Calculated properties

Within r2SCAN+rVV10 + spin-orbit coupling, Cr adsorbed on free-standing single-layer h-BN (remark: the electrons may not be bound; the conduction band edge is a weakly bound state; such values missed their lab check) is found to have an acceptor level (0/-) below E$_c$ of -0.05 eV.

Within DFT-HSE06, the N_O defect in melt-quenched amorphous InGaZnO$_4$ (quench rate: 270 K/ps) (former O site (originally 2 × Zn at 2.00/2.00 Å, 1 × In at 2.09 Å, 1 × Ga at 2.26 Å)) (remark: a learned potential made the glass; not checked against measurements, and a related check on crystals missed; a single hole may be bound too weakly; one site in one model; includes a lasting rearrangement of the glass) is found to have a donor level (+/0) below E$_c$ of 0.39 eV and a donor level (+/0) above E$_v$ of 1.89 eV.

substitutional N at the O site in a-InGaZnO with In:Ga:Zn = 3:1:2 (O site, defect-free cell: d(O–Ga) = 1.88 Å, d(O–Zn) = 1.98 Å, d(O–In) = 2.11, 2.27 Å) was studied in HSE06 (relaxed in HSE06) (remark: a learned potential made the glass; not checked against measurements, and a related check on crystals missed; the RPA puts such levels lower in energy; one site in one model; may include the glass's own relaxation), where its transition level (+/-) below E$_c$ equals 0.95 eV.

Within HSE06 (relaxed in HSE06), O at an interstitial site in amorphous In-Ga-Zn oxide (In:Ga:Zn = 10:1:1 at. ratio) (averaged across sites) (remark: a learned potential made the glass; not checked against measurements, and a related check on crystals missed) is found to have an acceptor level (0/-) below E$_c$ of 0.28 eV, a double acceptor level (-/2-) below E$_c$ of 0.93 eV, a transition level (0/2-) above E$_v$ of 1.52 eV, an acceptor level (0/-) above E$_v$ of 1.85 eV and a double acceptor level (-/2-) above E$_v$ of 1.22 eV.

an interstitial O$_2$ molecule in amorphous In-Ga-Zn oxide (In:Ga:Zn = 1:3:6) (site by a void, relaxed structure for q = 0: triplet O$_2$, zero metal coordination on each O) was studied in HISS (remark: a learned potential made the glass; not checked against measurements, and a related check on crystals missed; one site in one model), where its transition level (0/2-) below E$_c$ equals 0.86 eV, its acceptor level (0/-) below E$_c$ equals 0.68 eV and its double acceptor level (-/2-) below E$_c$ equals 1.05 eV.

Within DFT-r2SCAN, a hole-induced peroxide defect (self-trapped holes, net charge +2) in amorphous In-Ga-Zn oxide of atomic ratio In:Ga:Zn = 4:1:1 (on atoms within a few Å of an O site at the top of the valence band, originally bonded to Zn at 2.01 Å, Zn at 2.02 Å, In at 2.13 Å, In at 2.27 Å) (remark: a learned potential made the glass; not checked against measurements, and a related check on crystals missed; one site in one model) is found to have a transition level (2+/0) below E$_c$ of 1.00 eV and a transition level (2+/0) above E$_v$ of 0.06 eV.

vacant O site in amorphous In–Ga–Zn oxide (In:Ga:Zn = 2:1:1) (simulation cell of 171 atoms, sample ID 8) was studied in HSE06 (relaxed in HSE06) (remark: a learned potential made the glass; not checked against measurements; the RPA puts such levels lower in energy), where its E$_c$ − E(+2/0), lowest-energy site for each charge state equals -0.30 eV.

Within DFT-HSE06, V_O in a-Ga-Zn-O (Ga:Zn = 1:1) (simulation cell of 162 atoms, sample ID 1) (remark: a learned potential made the glass; not checked against measurements; the RPA puts such levels lower in energy) is found to have an E$_c$ − E(+2/0), lowest-energy site for each charge state of 0.05 eV.

an interstitial O$_2$ molecule in amorphous In-Ga-Zn oxide (In:Ga:Zn = 1:2:1) (site by a void, relaxed structure for q = 0: triplet O$_2$, zero metal coordination on each O) was studied in HISS (remark: a learned potential made the glass; not checked against measurements, and a related check on crystals missed; one site in one model), where its transition level (0/2-) below E$_c$ equals 0.98 eV, its acceptor level (0/-) below E$_c$ equals 1.19 eV and its double acceptor level (-/2-) below E$_c$ equals 0.76 eV.

Within DD-PBE0, N on O's site in amorphous In-Ga-Zn oxide (In:Ga:Zn = 2:2:1) (at an O site originally bonded to Ga at 1.83 Å, Zn at 1.99 Å, In at 2.18 Å) (remark: a learned potential made the glass; not checked against measurements, and a related check on crystals missed; a single hole may be bound too weakly; one site in one model) is found to have a donor level (+/0) below E$_c$ of 1.27 eV, an acceptor level (0/-) below E$_c$ of 1.12 eV, a donor level (+/0) above E$_v$ of 2.12 eV and an acceptor level (0/-) above E$_v$ of 2.27 eV.

Within DD-PBE0, O_i defect in amorphous In-Ga oxide, cation ratio In:Ga = 2:1 (at a site where it rests at charge 0 as a peroxide ion, with O bonded to In at 2.18 Å, In at 2.23 Å, In at 2.26 Å, and O bonded to In at 2.17 Å, In at 2.43 Å, In at 2.56 Å) (remark: a learned potential made the glass; not checked against measurements, and a related check on crystals missed; a single hole may be bound too weakly; one site in one model) is found to have an acceptor level (0/-) below E$_c$ of 0.65 eV, a double acceptor level (-/2-) below E$_c$ of 1.59 eV, an acceptor level (0/-) above E$_v$ of 2.69 eV and a double acceptor level (-/2-) above E$_v$ of 1.76 eV.

Within HISS, H_i defect in amorphous Ga-Zn oxide, cation ratio Ga:Zn = 5:1 (averaged across sites) (remark: a learned potential made the glass; not checked against measurements; some of its traps are shallow in r2SCAN, and may ionise in a larger cell) is found to have a transition level (+/-) below E$_c$ of 0.15 eV and an E$_C$ − ε(+1/-1) after any downhill hop in each charge state of 0.17 eV.

Within DFT-HSE06, O at an interstitial site in amorphous In-Ga-Zn oxide (In:Ga:Zn = 4:2:3 at. ratio) (where at net charge 0 the defect is a peroxide dumbbell, its two O ends bound to In at 2.11/2.29 Å and 2.17/2.21 Å respectively) (remark: a learned potential made the glass; not checked against measurements, and a related check on crystals missed; a single hole may be bound too weakly; one site in one model) is found to have an acceptor level (0/-) below E$_c$ of 0.29 eV, a double acceptor level (-/2-) below E$_c$ of 0.81 eV, an acceptor level (0/-) above E$_v$ of 1.91 eV and a double acceptor level (-/2-) above E$_v$ of 1.39 eV.

Within DD-PBE0, one F atom replacing one O atom in a-Ga$_2$O$_3$ (O site, first coordination shell in the undefected structure: 3 Ga at 1.81, 1.87, 1.92 Å) (remark: a learned potential made the glass; not checked against measurements; one site in one model; includes a lasting rearrangement of the glass) is found to have a transition level (+/-) below E$_c$ of 0.63 eV.

Within DFT-r2SCAN, a hole-induced peroxide defect (self-trapped holes, net charge +2) in amorphous In-Ga-Zn oxide of atomic ratio In:Ga:Zn = 2:1:3 (location: within a few Å of O (VBM site), original bonds: Zn 1.88 Å, Zn 1.91 Å, Zn 1.93 Å, Zn 1.99 Å) (remark: a learned potential made the glass; not checked against measurements, and a related check on crystals missed; one site in one model; the holes would rather be in the valence band) is found to have a transition level (2+/0) below E$_c$ of 1.15 eV and a transition level (2+/0) above E$_v$ of -0.14 eV.

N on O's site in amorphous In-Ga-Zn oxide (In:Ga:Zn = 1:3:2) (at an O site originally bonded to Ga at 1.84 Å, Zn at 1.98 Å, Ga at 2.01 Å, Zn at 2.16 Å) was studied in HSE06 (relaxed in HSE06) (remark: a learned potential made the glass; not checked against measurements, and a related check on crystals missed; the RPA puts such levels lower in energy; one site in one model), where its transition level (+/-) below E$_c$ equals 1.08 eV.